DFT results

- MnPd2O6 [P-31m, no. 162]: MS2 (remark: doubtful: it includes the strain energy of another functional's geometry) formation energy from the elements -0.9 eV atom⁻¹
- ordered Mg0.375Hg0.125Zn0.5Te [P3m1, no. 156]: DFT-r2SCAN formation energy from the elements -0.7 eV atom⁻¹
- TaNbVN3 [P3, no. 143]: PET-OMat-S (machine-learned potential) formation energy from the elements -1.0 eV atom⁻¹
- MgZn5CdO7 [Cm, no. 8]: DFT-PBEsol formation energy from the elements -1.6 eV atom⁻¹
- PbHgSSe [P3m1, no. 156]: DFT-PBEsol formation energy from the elements -0.3 eV atom⁻¹
- Ta2CN [Cmc21, no. 36]: BLYP formation energy from the elements -0.7 eV atom⁻¹
- ordered Ga0.25Al0.75P0.25Sb0.75 [R3m, no. 160]: DFT-HSE06 formation energy from the elements -0.3 eV atom⁻¹
- SrAlSn [P-6m2, no. 187]: DFT-HSE06 formation energy from the elements -0.5 eV atom⁻¹
- LiNbS3 [R3c, no. 161]: DFT-r2SCAN formation energy from the elements -1.1 eV atom⁻¹
- ordered In0.25Al0.5Ga0.25As0.25Sb0.75 [Pm, no. 6]: PET-MAD-S 1.6 (machine-learned potential) formation energy from the elements -0.3 eV atom⁻¹
- Al2B4As3PSb2 [Cm, no. 8]: DFT-HSE06 formation energy from the elements 0.0 eV atom⁻¹
- HgAs2 [Fmmm, no. 69]: LAK formation energy from the elements 0.4 eV atom⁻¹
- Sc2Ni2Sn [Cmmm, no. 65]: DFT-r2SCAN formation energy from the elements -0.6 eV atom⁻¹
- GaBrI2 [P-1, no. 2]: MS-PBEl (remark: doubtful: it includes the strain energy of another functional's geometry) formation energy from the elements -0.6 eV atom⁻¹
- ordered In0.25Ga0.25Al0.5N [Cm, no. 8]: MACE-MPA-0 (machine-learned potential) formation energy from the elements -0.8 eV atom⁻¹
- Pt3Ag2 [P-3m1]: AM05 (remark: doubtful: it includes the strain energy of another functional's geometry) formation energy from the elements 0.0 eV atom⁻¹
- HgZn3STe3 [R3m]: DFT-r2SCAN formation energy from the elements -0.5 eV atom⁻¹
- CdZn6Se7 [R3m]: DFT-PBEsol formation energy from the elements -0.6 eV atom⁻¹
- ordered Ba0.5Sr0.5CaZnTe3 [Amm2, no. 38]: MS-PBEl formation energy from the elements -1.3 eV atom⁻¹
- Lu2Zr2Ag [I4/mmm, no. 139]: DFT-HSE06 formation energy from the elements 0.0 eV atom⁻¹
- BaSr2La4O9 [R3, no. 146]: AM05 (remark: doubtful: it includes the strain energy of another functional's geometry) formation energy from the elements -3.0 eV atom⁻¹
- ordered Ba0.5Sr0.5Mg [P4/mmm, no. 123]: MACE-MPA-0 (machine-learned potential) formation energy from the elements 0.0 eV atom⁻¹
- SrTlB2O6 [R-3, no. 148]: DFT-PBEsol formation energy from the elements -2.0 eV atom⁻¹
- Hf3TaC4 [Cmmm]: DFT (LDA) formation energy from the elements -1.0 eV atom⁻¹